Relaxed structures from a DFT study of Ta on W's site at the 1/2⟨111⟩ 71° mixed dislocation in W (Im-3m)

They can include metastable forms and reference structures, such as a clean host or a free molecule. Learned potentials proposed many of the starting structures, and made any amorphous part.

The defect in the dipole's cell (TaW608), relaxed in PBEsol with the first 417 atoms held:
609
Lattice="37.532 0 -0.4553 1.2473 31.2353 0.4388 0 0 8.1959" pbc="T T T"
W 36.922 8.81 -0.157
W 33.022 10.916 -0.154
W 36.726 13.341 -0.213
W 37.208 4.397 -0.07
W 25.363 6.362 -0.116
W 33.159 6.452 -0.11
W 17.566 6.561 -0.118
W 29.231 8.595 -0.12
W 21.526 8.669 -0.101
W 25.385 10.83 -0.106
W 17.797 11.057 -0.054
W 29.192 13.066 -0.135
W 21.614 13.177 -0.065
W 37.399 0.061 0.01
W 13.908 8.953 -0.039
W 6.756 9.249 0.12
W 10.371 11.446 0.058
W 6.653 13.708 0.131
W 2.994 11.273 0.212
W 3.523 6.744 0.343
W 3.838 2.419 0.469
W 7.911 0.322 0.568
W 7.907 4.784 0.565
W 15.943 0.062 0.672
W 11.978 2.424 0.666
W 35.546 11.012 0.735
W 35.432 15.554 0.689
W 16.131 4.413 0.751
W 27.957 6.356 0.797
W 20.171 6.474 0.792
W 35.771 6.537 0.798
W 12.288 6.76 0.789
W 24.091 8.611 0.802
W 31.803 8.641 0.783
W 16.423 8.842 0.838
W 27.934 10.818 0.79
W 20.313 10.959 0.836
W 24.13 13.098 0.822
W 31.718 13.124 0.751
W 27.919 15.289 0.785
W 35.968 2.169 0.872
W 12.826 11.303 0.92
W 16.62 13.393 0.892
W 20.399 15.504 0.876
W 16.709 17.959 0.935
W 9.076 9.259 1.008
W 9.16 13.718 0.997
W 12.926 15.843 0.955
W 9.161 18.182 1.005
W 5.337 20.39 1.029
W 12.977 20.359 0.983
W 1.452 22.523 1.033
W 16.852 22.491 0.982
W 9.16 22.655 1.008
W 13.052 24.835 1.013
W 5.264 24.85 1.003
W 9.16 27.111 1.008
W 5.193 29.272 0.968
W 13.122 29.267 1.047
W 5.451 11.428 1.072
W 1.678 13.475 1.123
W 5.385 15.907 1.051
W 1.591 18.018 1.079
W 1.912 8.925 1.174
W 2.36 4.516 1.311
W 6.277 6.861 1.318
W 2.561 0.18 1.399
W 6.558 2.53 1.437
W 10.575 0.283 1.526
W 37.806 20.226 1.523
W 14.682 2.297 1.61
W 10.719 4.663 1.593
W 34.229 13.221 1.635
W 37.92 15.684 1.569
W 18.784 4.309 1.671
W 34.549 4.293 1.742
W 22.768 6.404 1.702
W 30.556 6.389 1.712
W 14.949 6.658 1.708
W 26.66 8.584 1.707
W 18.968 8.748 1.732
W 34.368 8.715 1.682
W 30.483 10.849 1.685
W 22.843 10.88 1.731
W 26.659 13.057 1.709
W 30.436 15.331 1.663
W 11.452 9.096 1.848
W 15.3 11.17 1.795
W 19.111 13.28 1.779
W 22.894 15.396 1.759
W 15.421 15.735 1.838
W 19.2 17.846 1.822
W 7.911 11.514 1.931
W 11.654 13.638 1.864
W 7.902 15.95 1.929
W 11.69 18.141 1.892
W 15.507 20.279 1.878
W 7.886 20.421 1.924
W 4.017 22.598 1.932
W 11.729 22.629 1.912
W 15.649 24.765 1.923
W 7.863 24.883 1.917
W 3.912 27.032 1.891
W 11.777 27.084 1.933
W 7.839 29.327 1.903
W 4.376 9.074 2.019
W 4.16 13.613 1.998
W 4.102 18.114 1.963
W 15.78 29.173 1.978
W 0.517 11.131 2.072
W 0.861 6.637 2.158
W 5.245 0.282 2.342
W 1.129 2.289 2.257
W 5.096 4.655 2.27
W 9.261 2.533 2.429
W 13.256 0.18 2.469
W 17.369 2.176 2.541
W 9.531 6.867 2.54
W 36.726 13.341 2.519
W 32.94 15.429 2.542
W 36.627 17.897 2.471
W 13.451 4.529 2.555
W 25.363 6.362 2.616
W 33.159 6.452 2.622
W 17.566 6.561 2.614
W 29.231 8.595 2.612
W 21.526 8.669 2.631
W 36.922 8.81 2.575
W 25.385 10.83 2.626
W 33.022 10.916 2.578
W 29.192 13.066 2.597
W 25.4 15.314 2.639
W 37.399 0.061 2.742
W 37.208 4.397 2.662
W 13.908 8.953 2.693
W 17.797 11.057 2.678
W 21.614 13.177 2.667
W 14.137 13.515 2.74
W 17.91 15.619 2.723
W 10.371 11.446 2.79
W 10.42 15.925 2.807
W 14.206 18.062 2.78
W 6.628 18.173 2.849
W 18.023 20.182 2.768
W 10.435 20.409 2.82
W 6.588 22.644 2.835
W 14.294 22.57 2.815
W 2.66 24.786 2.824
W 10.456 24.877 2.831
W 6.541 27.09 2.815
W 2.529 29.18 2.769
W 10.478 29.326 2.844
W 6.756 9.249 2.852
W 2.994 11.273 2.944
W 6.653 13.708 2.863
W 2.88 15.809 2.904
W 2.798 20.323 2.869
W 14.401 27.02 2.856
W 3.523 6.744 3.075
W 3.838 2.419 3.201
W 7.911 0.322 3.3
W 7.907 4.784 3.297
W 15.943 0.062 3.404
W 11.978 2.424 3.398
W 35.432 15.554 3.421
W 16.131 4.413 3.483
W 27.957 6.356 3.529
W 20.171 6.474 3.524
W 35.771 6.537 3.53
W 12.288 6.76 3.521
W 24.091 8.611 3.534
W 31.803 8.641 3.515
W 27.934 10.818 3.522
W 35.546 11.012 3.467
W 31.718 13.124 3.483
W 27.919 15.289 3.517
W 35.968 2.169 3.604
W 16.423 8.842 3.57
W 20.313 10.959 3.568
W 24.13 13.098 3.554
W 16.62 13.393 3.624
W 20.399 15.504 3.608
W 9.076 9.259 3.741
W 12.826 11.303 3.652
W 9.16 13.718 3.729
W 12.926 15.843 3.687
W 16.709 17.959 3.667
W 9.161 18.182 3.737
W 12.977 20.359 3.715
W 16.852 22.491 3.714
W 9.16 22.655 3.74
W 13.052 24.835 3.745
W 5.264 24.85 3.735
W 9.16 27.111 3.74
W 5.193 29.272 3.7
W 5.451 11.428 3.804
W 5.385 15.907 3.783
W 1.591 18.018 3.811
W 5.337 20.39 3.761
W 1.452 22.523 3.765
W 13.122 29.267 3.779
W 1.912 8.925 3.906
W 1.678 13.475 3.855
W 2.36 4.516 4.043
W 6.277 6.861 4.05
W 2.561 0.18 4.131
W 6.558 2.53 4.169
W 10.576 0.283 4.258
W 14.682 2.297 4.342
W 10.719 4.663 4.325
W 37.92 15.684 4.301
W 37.806 20.226 4.255
W 18.784 4.309 4.403
W 22.768 6.404 4.434
W 30.556 6.389 4.444
W 14.949 6.658 4.44
W 26.66 8.584 4.439
W 34.368 8.715 4.414
W 30.483 10.849 4.417
W 26.659 13.057 4.441
W 34.229 13.221 4.367
W 30.436 15.331 4.395
W 34.549 4.293 4.474
W 18.968 8.748 4.464
W 22.843 10.88 4.463
W 15.3 11.17 4.526
W 19.111 13.28 4.511
W 22.894 15.396 4.491
W 11.452 9.096 4.58
W 11.655 13.638 4.596
W 15.421 15.735 4.57
W 19.2 17.846 4.554
W 11.69 18.141 4.624
W 15.507 20.279 4.61
W 11.729 22.629 4.644
W 7.863 24.883 4.649
W 3.912 27.032 4.623
W 7.839 29.327 4.635
W 7.911 11.514 4.663
W 4.16 13.613 4.73
W 7.902 15.95 4.661
W 4.102 18.114 4.695
W 7.886 20.421 4.656
W 4.017 22.598 4.664
W 15.649 24.765 4.655
W 11.777 27.084 4.665
W 15.78 29.173 4.71
W 4.376 9.074 4.751
W 0.517 11.131 4.804
W 0.861 6.637 4.89
W 1.129 2.289 4.989
W 5.096 4.655 5.002
W 5.245 0.282 5.074
W 13.256 0.18 5.201
W 9.261 2.533 5.161
W 36.627 17.897 5.203
W 17.369 2.176 5.273
W 13.451 4.529 5.287
W 25.363 6.362 5.348
W 17.566 6.561 5.346
W 9.53 6.866 5.272
W 29.231 8.595 5.344
W 36.922 8.81 5.307
W 33.022 10.916 5.31
W 29.192 13.066 5.329
W 36.726 13.341 5.251
W 32.94 15.429 5.274
W 37.207 4.397 5.394
W 33.159 6.452 5.354
W 21.526 8.669 5.363
W 13.908 8.953 5.425
W 25.385 10.83 5.358
W 17.797 11.057 5.41
W 21.614 13.177 5.399
W 25.4 15.314 5.371
W 37.399 0.061 5.474
W 10.371 11.446 5.522
W 14.137 13.515 5.472
W 17.91 15.619 5.455
W 10.42 15.925 5.539
W 14.206 18.062 5.511
W 18.023 20.182 5.5
W 14.294 22.57 5.547
W 6.541 27.09 5.547
W 2.529 29.18 5.501
W 6.756 9.249 5.584
W 6.653 13.708 5.595
W 2.88 15.809 5.636
W 6.628 18.173 5.581
W 2.798 20.323 5.601
W 10.435 20.409 5.552
W 6.588 22.644 5.567
W 2.66 24.786 5.556
W 10.456 24.877 5.563
W 14.401 27.02 5.588
W 10.478 29.326 5.576
W 2.994 11.273 5.676
W 3.523 6.744 5.807
W 3.838 2.419 5.933
W 7.911 0.322 6.032
W 7.907 4.784 6.029
W 15.943 0.062 6.136
W 11.978 2.424 6.13
W 16.131 4.413 6.215
W 31.803 8.641 6.246
W 35.546 11.012 6.199
W 31.718 13.124 6.215
W 27.919 15.289 6.249
W 35.432 15.554 6.153
W 35.968 2.169 6.336
W 27.957 6.356 6.261
W 20.171 6.474 6.256
W 35.771 6.537 6.262
W 12.288 6.76 6.253
W 24.091 8.611 6.266
W 16.423 8.842 6.302
W 27.934 10.818 6.254
W 20.313 10.959 6.3
W 24.13 13.098 6.286
W 20.399 15.504 6.34
W 12.826 11.303 6.384
W 16.62 13.393 6.356
W 12.926 15.843 6.419
W 16.709 17.959 6.399
W 12.977 20.359 6.447
W 16.852 22.491 6.446
W 5.193 29.272 6.432
W 9.076 9.26 6.472
W 5.451 11.428 6.536
W 9.16 13.718 6.46
W 5.385 15.907 6.515
W 1.591 18.018 6.543
W 9.161 18.182 6.469
W 5.337 20.39 6.493
W 1.452 22.523 6.497
W 9.16 22.655 6.472
W 13.052 24.835 6.477
W 5.264 24.85 6.467
W 9.16 27.111 6.472
W 13.122 29.267 6.511
W 1.912 8.925 6.638
W 1.678 13.475 6.587
W 2.36 4.516 6.775
W 6.277 6.861 6.782
W 2.561 0.18 6.863
W 6.558 2.53 6.901
W 10.575 0.283 6.99
W 37.92 15.684 7.033
W 37.806 20.226 6.987
W 14.682 2.297 7.074
W 18.784 4.309 7.135
W 10.719 4.663 7.057
W 34.368 8.715 7.146
W 30.483 10.849 7.149
W 34.229 13.221 7.099
W 30.436 15.331 7.127
W 34.549 4.293 7.206
W 22.768 6.404 7.166
W 30.556 6.389 7.176
W 14.949 6.658 7.172
W 26.66 8.584 7.171
W 18.968 8.748 7.196
W 22.843 10.88 7.195
W 26.659 13.057 7.173
W 19.111 13.28 7.243
W 22.894 15.396 7.223
W 11.452 9.096 7.312
W 15.3 11.17 7.259
W 11.654 13.638 7.328
W 15.421 15.735 7.302
W 19.2 17.846 7.286
W 15.507 20.279 7.342
W 7.911 11.514 7.395
W 7.902 15.95 7.393
W 4.102 18.114 7.427
W 11.69 18.141 7.356
W 7.886 20.421 7.388
W 4.017 22.598 7.396
W 11.729 22.629 7.376
W 15.649 24.765 7.387
W 7.863 24.883 7.381
W 3.912 27.032 7.355
W 11.777 27.084 7.397
W 15.78 29.173 7.442
W 7.839 29.327 7.367
W 4.376 9.074 7.483
W 0.517 11.131 7.536
W 4.16 13.613 7.462
W 0.861 6.637 7.622
W 1.129 2.289 7.721
W 5.096 4.655 7.734
W 5.245 0.282 7.806
W 13.256 0.18 7.933
W 9.261 2.532 7.893
W 36.627 17.897 7.935
W 17.369 2.176 8.005
W 13.451 4.529 8.019
W 9.531 6.866 8.004
W 32.94 15.429 8.006
W 25.4 15.314 8.103
W 14.137 13.515 8.204
W 17.91 15.619 8.187
W 14.206 18.062 8.244
W 18.023 20.182 8.232
W 2.529 29.18 8.234
W 10.42 15.925 8.271
W 6.628 18.173 8.313
W 2.798 20.323 8.333
W 10.435 20.409 8.284
W 6.588 22.644 8.299
W 14.294 22.57 8.279
W 2.66 24.786 8.288
W 10.456 24.877 8.295
W 14.401 27.02 8.32
W 6.541 27.09 8.279
W 10.478 29.326 8.308
W 2.88 15.809 8.368
W 25.341 1.912 -0.131
W 33.29 2.059 -0.055
W 29.279 4.148 -0.1
W 21.42 4.22 -0.142
W 26.226 24.344 0.174
W 22.358 26.712 0.159
W 22.562 31.06 0.243
W 26.55 28.713 0.288
W 30.576 30.957 0.375
W 30.743 26.586 0.451
W 34.695 28.952 0.458
W 35.305 20.107 0.642
W 34.965 24.602 0.556
W 20.039 2.067 0.735
W 31.661 17.626 0.716
W 31.447 22.165 0.691
W 27.98 1.911 0.812
W 24.043 4.155 0.781
W 31.907 4.207 0.823
W 27.91 19.723 0.783
W 24.166 17.6 0.85
W 20.519 20.069 0.92
W 24.368 22.144 0.871
W 20.864 24.58 1.006
W 1.272 26.945 0.972
W 17.035 26.93 1.043
W 25.089 26.576 1.118
W 21.133 28.944 1.103
W 25.243 30.955 1.186
W 29.266 28.706 1.282
W 33.261 31.061 1.317
W 29.566 24.379 1.398
W 33.465 26.724 1.405
W 37.385 29.071 1.387
W 33.912 22.312 1.538
W 37.583 24.701 1.461
W 34.143 17.763 1.59
W 30.371 19.81 1.641
W 22.697 1.972 1.666
W 30.627 1.967 1.747
W 26.66 4.128 1.706
W 26.661 17.521 1.717
W 26.746 21.973 1.709
W 22.993 19.935 1.795
W 19.396 22.396 1.876
W 23.516 24.479 1.926
W 19.684 26.827 1.963
W 23.835 28.816 2.047
W 19.876 31.178 2.042
W 27.909 30.915 2.147
W 27.91 26.448 2.17
W 36.147 26.842 2.33
W 31.988 28.824 2.25
W 35.954 31.178 2.25
W 36.432 22.428 2.416
W 32.308 24.491 2.374
W 32.828 19.965 2.501
W 25.341 1.912 2.601
W 29.279 4.149 2.632
W 21.42 4.219 2.59
W 29.167 17.53 2.582
W 29.068 21.988 2.592
W 33.291 2.06 2.677
W 21.683 17.724 2.706
W 25.448 19.792 2.657
W 21.909 22.285 2.754
W 18.252 24.678 2.832
W 26.267 24.365 2.903
W 22.361 26.711 2.89
W 18.449 29.064 2.905
W 26.555 28.707 3.016
W 22.562 31.061 2.974
W 30.576 30.957 3.107
W 30.735 26.583 3.181
W 34.694 28.952 3.19
W 34.964 24.601 3.287
W 31.661 17.625 3.448
W 35.305 20.107 3.374
W 31.448 22.164 3.424
W 27.98 1.91 3.544
W 20.039 2.067 3.468
W 24.043 4.155 3.513
W 27.91 19.724 3.515
W 31.907 4.207 3.555
W 24.166 17.601 3.582
W 24.366 22.143 3.601
W 20.519 20.069 3.652
W 20.865 24.58 3.738
W 1.272 26.945 3.704
W 25.089 26.576 3.848
W 17.035 26.93 3.775
W 21.134 28.944 3.835
W 25.243 30.957 3.917
W 29.266 28.709 4.01
W 33.261 31.061 4.05
W 29.562 24.37 4.129
W 33.467 26.723 4.136
W 37.385 29.071 4.119
W 37.584 24.701 4.193
W 34.143 17.763 4.322
W 33.912 22.312 4.27
W 22.698 1.972 4.398
W 26.66 4.128 4.438
W 26.661 17.521 4.449
W 30.372 19.809 4.373
W 26.743 21.978 4.438
W 30.627 1.968 4.479
W 22.993 19.936 4.527
W 19.396 22.396 4.608
W 23.52 24.476 4.653
W 19.686 26.827 4.694
W 23.834 28.819 4.775
W 19.876 31.178 4.774
W 27.913 26.448 4.859
W 27.908 30.915 4.877
W 31.988 28.821 4.979
W 35.954 31.178 4.982
W 36.432 22.428 5.148
W 32.312 24.494 5.102
W 36.149 26.842 5.062
W 32.828 19.964 5.233
W 25.341 1.912 5.333
W 21.42 4.219 5.322
W 29.167 17.53 5.314
W 29.064 21.983 5.322
W 33.29 2.059 5.41
W 29.279 4.148 5.364
W 21.683 17.724 5.438
W 25.448 19.793 5.388
W 21.909 22.285 5.487
W 26.264 24.373 5.634
W 18.252 24.678 5.564
W 22.363 26.711 5.621
W 18.45 29.064 5.637
W 26.554 28.705 5.744
W 22.562 31.061 5.707
W 30.576 30.955 5.839
W 30.735 26.583 5.911
W 34.695 28.952 5.922
W 34.965 24.602 6.02
W 35.305 20.107 6.106
W 20.04 2.067 6.2
W 24.043 4.155 6.245
W 31.661 17.625 6.18
W 27.909 19.723 6.247
W 31.446 22.165 6.154
W 27.98 1.91 6.276
W 31.907 4.207 6.287
W 24.166 17.601 6.314
W 24.367 22.145 6.334
W 20.52 20.069 6.384
W 1.272 26.945 6.436
W 20.865 24.581 6.469
W 17.035 26.93 6.507
W 25.081 26.579 6.577
W 21.134 28.944 6.567
W 25.242 30.957 6.649
W 29.27 28.715 6.738
W 33.261 31.06 6.781
W 29.602 24.35 6.859
W 37.583 24.701 6.925
W 33.47 26.724 6.867
W 37.385 29.071 6.851
W 33.911 22.313 7.002
W 22.698 1.971 7.13
W 34.143 17.763 7.055
W 30.371 19.81 7.105
W 30.627 1.967 7.211
W 26.66 4.128 7.17
W 26.66 17.521 7.181
W 26.745 21.974 7.168
W 22.994 19.936 7.259
W 19.396 22.396 7.34
W 23.515 24.479 7.387
W 19.685 26.827 7.426
W 23.834 28.818 7.51
W 19.876 31.178 7.506
Ta 27.912 26.441 7.613
W 27.909 30.916 7.61
W 31.989 28.822 7.712
W 35.954 31.178 7.714
W 32.313 24.494 7.837
W 36.148 26.842 7.794
W 36.432 22.428 7.88
W 29.168 17.53 8.046
W 32.827 19.965 7.965
W 25.449 19.793 8.121
W 29.066 21.984 8.059
W 21.683 17.724 8.17
W 21.91 22.286 8.219
W 18.252 24.678 8.295
W 18.45 29.064 8.368
